First-principles data

Rh3H8 [Pm-3m, No. 221]; DFT (PBEsol); heat of formation -0.10 eV/atom
Mg5Ca7Te4O24 [R3, No. 146]; DFT (r2SCAN); heat of formation -2.49 eV/atom
Lu2Se2ClF [Cmcm]; rev-vdW-DF2; heat of formation -2.45 eV/atom
Pb2NaBr5 [C2/c, No. 15]; r2SCAN+rVV10; calculated density 5.90 g cm⁻³; formation energy ΔEcp relative to the most competing phases 7 meV/atom; atomization energy per atom 3.08 eV/atom